{"formula": "InGaZnO4 (amorphous)", "case": "O atom (bonded to 2 Ga and 1 Zn; 3.80 Å from the defect) at interstitial H (charge +1; as a hydroxyl; nearest metals Zn at 2.2 Å, In at 2.5 Å, In at 2.6 Å, Ga at 2.6 Å and In at 2.7 Å)", "xc": "DFT (r2SCAN)", "remark": "not checked against measurements; a learned potential made the glass; without the cell's charged background, about 0.2 eV higher per unit of positive charge; with the core hole its sign may differ", "initial-state O 1s binding-energy shift (relative to its element's mean in the defect-free film) [eV]": 0.49, "initial-state O 1s binding-energy shift (relative to the same atom without the defect) [eV]": 0.28}
{"formula": "methyl-functionalized amorphous SiO2 (model of SiOCH) with 2.8 Si-CH3/nm² and 1.4 OH/nm²", "case": "reaction [C7H5O2]* + Ru(EtCp)2 → EtCp* + [C7H5O2]Ru(EtCp) (Ru(EtCp)2 = bis(ethylcyclopentadienyl)ruthenium) at a full inhibitor layer of benzoic acid (bound by PhCOOH + OH* → C7H5O2* + H2O; 0.7 per nm²), 1.45 nm² cell", "xc": "ωB97M-V//r2SCAN+rVV10", "remark": "not checked against measurements; a higher saddle may lie on the way; from a constrained structure, not a true saddle; one patch of a glass that a learned potential made; the slab may have a lower form", "transition-state energy (relative to the separated reactants) [eV]": 3.31, "activation barrier (from the adsorbed state) [eV]": 4.22}
{"formula": "a free-standing (100) film of 12 cation layers cut from antipolar orthorhombic (Pbca) HfO2", "case": "indexed on a 10.0 × 5.2 × 5.0 Å cell, bare", "xc": "r2SCAN+rVV10", "remark": "not checked against measurements", "mean cation Bader charge in cation layer 1 (counted from the surface, mean of both faces) [e]": 2.57, "mean cation Bader charge in cation layer 2 (counted from the surface, mean of both faces) [e]": 2.65, "mean cation Bader charge in cation layer 3 (counted from the surface, mean of both faces) [e]": 2.66, "mean cation Bader charge in cation layer 4 (counted from the surface, mean of both faces) [e]": 2.66, "mean cation Bader charge in cation layer 5 (counted from the surface, mean of both faces) [e]": 2.66, "mean cation Bader charge in cation layer 6 (counted from the surface, mean of both faces) [e]": 2.66}
{"formula": "the reaction Ru(tmm)(CO)3* → Ru(tmm)(CO)2* + CO* on Ru(0001) precovered with 7.5 H per nm²", "case": "1.59 nm² cell, tmm: trimethylenemethane", "xc": "r2SCAN+rVV10//rev-vdW-DF2", "remark": "the same calculation in rev-vdW-DF2 missed its lab check on clean surfaces' barriers; an adsorbed state may be short-lived; no saddle, as the path falls straight to the products", "energy of the proposed path's top above the adsorbed reactant [eV]": 0.04}